We ran HSE06+D3 on GaInAl4Se6 (Cm) and found that its density is 4.074 g/cm³, its mean distance to the nearest neighbour is 2.443 Å, its lattice constant a is 19.67 Å, its lattice constant b is 3.782 Å, its lattice constant c is 8.679 Å and its β of the conventional cell is 104.7 °.
When RhV(100) (Cmmm) (14.4 Å slab) is calculated with r2SCAN, the mean distance to the nearest neighbour is 2.446 Å, the distance between the film's outermost nuclei is 13.62 Å and the shortest distance between two atoms is 2.230 Å.
We ran HSE06 on Mg2C3(010) (C2/m) (7.0 Å slab) and found that its calculated band gap is 2.3 eV.
When a neutral Pt-site vacancy in Bi6AuPt (C2/m) (32-atom cell, chemical potentials of the pure elements) is calculated with HSE06 (remark: doubtful: it includes the strain energy of another functional's geometry), the formation energy is 1.3 eV.